When lithium iron(III) oxide (LiFeO<sub>2</sub>) (space group Fd-3m, No. 227) is calculated with DFT-HSE06, the total magnetic moment per atom is 1.2 Bohr magnetons per atom.
When Cu<sub>29</sub>O<sub>16</sub> (space group R-3m, No. 166) is calculated with DFT-r2SCAN (remark: the magnetic order is undecided), the total magnetic moment per atom is 0.0 Bohr magnetons per atom.
We ran r2SCAN+rVV10 on NaSn<sub>30</sub>MoSe<sub>32</sub> (space group Cm, No. 8) (remark: the magnetic order is undecided) and found that its total magnetic moment per atom is 0.0 Bohr magnetons per atom.
When LiAgAl2TiSi3O12 (space group P21) is calculated with DFT-r2SCAN, the total magnetic moment per atom is 0.0 Bohr magnetons per atom.
When HfSn<sub>2</sub>O<sub>6</sub> (space group P4<sub>2</sub>/mnm, No. 136) is calculated with DFT-HSE06, the total magnetic moment per atom is 0.0 Bohr magnetons per atom.
When bismuth niobate (BiNbO<sub>4</sub>) (space group Cc, No. 9) is calculated with DFT-r2SCAN, the total magnetic moment per atom is 0.0 Bohr magnetons per atom.
We ran DFT-r2SCAN on TaOsB (space group Pnma, No. 62) and found that its total magnetic moment per atom is 0.0 Bohr magnetons per atom.
When Mg3MoO4(SO4)2 (space group I41/amd) is calculated with DFT-r2SCAN, the total magnetic moment per atom is 0.0 Bohr magnetons per atom.